Within r2SCAN meta-GGA, an In atom (bonded to 6 O; 3.86 Å from the defect) at an O vacancy (charge +2; the missing O was bonded to 4 In; nearest metals In at 2.1 Å, In at 2.2 Å, In at 2.5 Å, In at 2.7 Å and In at 3.0 Å) in amorphous In-Ga-Zn-O (In:Ga:Zn = 10:1:1) (remark: not checked against measurements; a learned potential made the glass; includes a lasting rearrangement of the glass; without the cell's charged background, about 0.2 eV higher per unit of positive charge; with the core hole its sign may differ) is found to have an initial-state In 1s core-level binding energy shift relative to the In average in the defect-free film of 0.11 eV and an initial-state contribution to the In 1s binding energy shift, referenced to the same atom with no defect present of 0.18 eV.